First-principles data

pseudomorphic Si0.5Ge0.5 on Si(001), Ge atom (bonded to 1 Si at 2.40 Å and 2 Ge at 2.46 to 2.51 Å; 3.5 Å from the defect's centre; 3.2 Å into the Si0.5Ge0.5 from the interface) at a Ge vacancy (charge -2; 0.7 Å into the Si0.5Ge0.5 from the interface) in a stack by PBEsol ΔSCF on HSE06 geometries (remark: atoms' shifts narrowly missed their lab check; one small model of the interface) => Ge 2p core-level shift (CLS) from the mean binding energy inside the Si₀.₅Ge₀.₅ in the absence of the defect -0.80 eV, initial-state component of the Ge 2p binding-energy shift, referenced to the average peak position inside the pristine Si₀.₅Ge₀.₅ -0.67 eV, screening contribution to the Ge 2p core-level shift, referenced to the average inside the Si₀.₅Ge₀.₅ without the defect -0.13 eV
wurtzite gallium(III) nitride (P6₃mc, hexagonal), (Ge(Ga) + Zn(Ga)) complex, charge 0, atom: Ge with 4 N at 1.85 to 1.89 Å, part of the defect by PBEsol ΔSCF on r²SCAN geometries (remark: such values missed their lab check) => Ge 2p core-level binding energy shift relative to substitutional Ge on the Ga site in charge state +1 -0.49 eV